DFT results

When Li2CdGeSe3Te (#8) is calculated with DFT-r2SCAN, the ⟨d⟩ from the Li site to its 4 NNs is 2.574 Å.
We ran DFT-HSE06 on Li2CdGeS3Se (Cm) and found that its ⟨d⟩ from the Li site to its 4 NNs is 2.443 Å.
We ran DFT-HSE06 on Li4CoSn2S7 (#5) and found that its ⟨d⟩ from the Li site to its 4 NNs is 2.434 Å.
We ran DFT-r2SCAN on Li2Al2SeTe3 (C2) and found that its ⟨d⟩ from the Li site to its 4 NNs is 2.724 Å.